Simulation summary

ωB97M-V//ωB97X-D3(BJ) gives the gas-phase dissociative electron attachment e⁻ + SiMe3(acac) → SiMe3⁻ + acac (acac: acetylacetonato) (remark: not checked against measurements) a thermochemical onset at 0 K of 3.36 eV.
scalar-relativistic LDA gives an isolated pair of neutral Ni and Mo atoms (lowest electronic state found, classical scattering by the repulsive part of the potential, by centre-of-mass energy) (remark: not checked against measurements) a momentum-transfer cross section at 100 eV of 3.66 Å², a momentum-transfer cross section at 300 eV of 2.37 Å², a momentum-transfer cross section at 1000 eV of 1.36 Å² and a momentum-transfer cross section at 3000 eV of 0.735 Å².
RPBE gives W on Ni's site in B2 NiAl (Pm-3m) (remark: not checked against measurements) a relaxation volume ΔV_rel of 8.9 Å^3, a formation energy sensitivity to equibiaxial tensile strain in the (001) plane, ∂E_form/∂ε of -57 meV/% and a dE_f/dε (uniaxial stress ∥ [100], tensile ε > 0) of -17 meV/%.
HSE06-D3(BJ)//r2SCAN+rVV10 gives the reaction H* + H* → H2(g) (recombinative desorption) at two neighbouring atoms of a step's edge (Si-H and Si-H) on hydrogen-terminated 4H-SiC (0001̄) with bilayer-height steps (2.62 nm² cell) (remark: not checked against measurements; a structure isn't fully relaxed; its electronic state is in doubt) a reaction energy ΔEr to the isolated products of 3.32 eV and a desorption energy of the volatile product of 0.07 eV.